| Formula | Symmetry | Case | Theory | Remark | Result |
|---|---|---|---|---|---|
| interstitial H near the interface of amorphous Al2O3 on amorphous InGaZnO4 | - | 0.4 Å into the amorphous InGaZnO4 from interface 2, bonded to 1 O at charge +1, bonded to 1 In at charge -1 | HSE06 | one site in one model; one charge is only metastable; the glass itself may hold the carrier; its depth differs with its charge; this method missed its lab check | transition level above valence band of amorphous InGaZnO4 (+1/-1) 3.54 eV; transition level below conduction band of amorphous InGaZnO4 (+1/-1) -0.92 eV; transition level above valence band of amorphous Al2O3 (+1/-1) 3.41 eV; transition level below conduction band of amorphous Al2O3 (+1/-1) 2.02 eV |
| gas-phase silylation Ir(Me-amd)(CO)2 + SiH4 → Ir(SiH3)(CO)2 + HMe-amd | - | HMe-amd: N,N'-dimethylacetamidine, Me-amd: N,N'-dimethylacetamidinate | r2SCAN-D4//ωB97X-D3(BJ) | not checked against measurements | reaction enthalpy at 298 K 114.2 kJ/mol |
| unstrained Si$_{0.5}$Ge$_{0.5}$(001) with an overlayer of SiO$_2$ | - | mean line of the regular O atoms inside the amorphous SiO2 in a stack | r2SCAN ΔSCF on HSE06 geometries | one small model of the interface; the alloy is an ordered stand-in | core-level O 1s binding energy (from the valence band maximum of Si0.5Ge0.5, calibrated to one measured line) 533.07 eV |
| CoSi | P213 | free-standing 0.98 nm diameter [111] nanowire, 54 atoms per repeat, as Co27Si27, 300 K, current along the wire, by projection on atomic spheres | r²SCAN | partly reconstructed from the ideal cut; magnetic here, unlike the bulk, perhaps spuriously; the k-mesh may miscount a channel | share of the ballistic conductance (on the undercoordinated atoms) 77.0 % |
| wurtzite GaN with Nd on 25% of the cation sites | - | stress-free, one quasi-random Ga36Nd12N48 cell, single domain | r2SCAN+rVV10 | not checked against measurements | elastic constant C11 237 GPa; elastic constant C12 119 GPa; elastic constant C13 108 GPa; elastic constant C33 258 GPa; elastic constant C44 59 GPa |
| amorphous HfO2 with 6.7 OH per nm² | - | HfI4 adsorbed on a full inhibitor layer of aniline (bound by aniline + OH* → C6H6N* + H2O; 4.2 per nm²), less one molecule per cell,, 1.19 nm² cell, gas at 10 Pa | transition-state theory on HSE06-D3(BJ)//r2SCAN+rVV10 | not checked against measurements; one patch of a glass that a learned potential made; with estimated vibrations | log10 of the equilibrium fractional coverage by the intact molecule, ignoring reactions (250 °C) -4.3 |
| otherwise hydrogen-terminated Si(001) 2x1 surface with rebonded SB-type steps | - | reaction SiH3Cl(g) → SiH3* + Cl* (dissociative adsorption) at the two atoms of the upper terrace's last dimer (bare Si and bare Si), slab model with a 4.73 nm² lateral cell | r2SCAN+rVV10 | - | zero-point correction to the activation barrier (from the adsorbed state) -0.01 eV; zero-point correction to the transition-state energy (relative to the separated reactants) 0.01 eV; zero-point correction to the adsorption energy before reaction 0.02 eV; zero-point correction to the reaction energy (from the separated reactants to the product) 0.02 eV |
| Σ9 (111)/(-1-15)[1-10] asymmetric tilt grain boundary in bcc W | - | - | r2SCAN + Landauer transport | this method missed its lab check | specific resistance 1.76 fΩ m²; mean electron reflection probability (incident from the (111) grain) 59.4 %; mean electron reflection probability (incident from the (-1-15) grain) 61.0 %; Landauer conductance per area 0.3420 ×10¹⁵ S/m² |